NaLuGe (Pnma, No. 62) by r²SCAN -> average volume per atom 25 Å³/atom